{"compound": "4H-SiC", "space_group": "No. 186", "system": "Ge in an interstitial position, ground-state configuration along the migration path", "method": "PBEsol", "remark": "a rival form or path lies close; not checked against measurements", "V_rel (q = 0) [Å3]": 24.5}
{"compound": "GaN", "system": "vacant N site neighboring S at the N position, ground-state configuration along the migration path", "method": "HSE06", "remark": "the pair may not be bound; a rival form or path lies close; not checked against measurements", "trace of the relaxation volume tensor for q = +2, EF at the VBM [Å3]": 12.6, "trace of the relaxation volume tensor for q = +2, EF at the CBM [Å3]": 24.8}
{"compound": "AlN", "system": "Y at the Al position neighboring O at the N position, most stable geometry for each charge state", "method": "r²SCAN", "remark": "not checked against measurements", "trace of the relaxation volume tensor for q = -1, EF at the VBM [Å3]": 17.8, "trace of the relaxation volume tensor for q = -1, EF at the CBM [Å3]": 11.1, "slope of defect formation energy vs. (001) biaxial tensile strain, charge state -1, Fermi level at VBM [meV/%]": -439, "minimum ∂E_form/∂ε over orientations, uniaxial tension along [100] with lateral relaxation, charge state -1, Fermi level at Ev [meV/%]": -166, "maximum strain derivative of the defect formation energy over orientations, uniaxial tension along [100], charge state -1, Fermi level at the VBM [meV/%]": -151}
{"compound": "Si", "system": "vanadium in an interstitial position, most stable geometry for each charge state", "method": "r²SCAN", "remark": "the spin is unsure", "trace of the relaxation volume tensor for q = +1, EF at the VBM [Å3]": 6.3, "trace of the relaxation volume tensor for q = +1, EF at the CBM [Å3]": 3.4, "slope of defect formation energy vs. (001) biaxial tensile strain, charge state +1, Fermi level at VBM [meV/%]": -48, "dE_f/dε (uniaxial stress ∥ [110], tensile ε > 0, q = +1, EF = E_VBM) [meV/%]": -22}
{"compound": "m-HfO2", "system": "N at the O position neighboring Mg at the Hf position, most stable geometry for each charge state", "method": "r²SCAN", "remark": "not checked against measurements", "trace of the relaxation volume tensor for q = +2, EF at the VBM [Å3]": 4.3, "trace of the relaxation volume tensor for q = +2, EF at the CBM [Å3]": 6.0}
{"compound": "alpha-quartz SiO2", "space_group": "P3221", "system": "interstitial F next to interstitial H, in its lowest form at each charge", "method": "HSE06", "remark": "not checked against measurements", "trace of the relaxation volume tensor for q = +1, EF at the VBM [Å3]": 8.8, "trace of the relaxation volume tensor for q = +1, EF at the CBM [Å3]": 25.6}